Compound & Space group & Functional & Calculated bandgap energy [eV] \\
\hline
Cs2MgU2Te6 & C2/m & HSE06 & 1.9 \\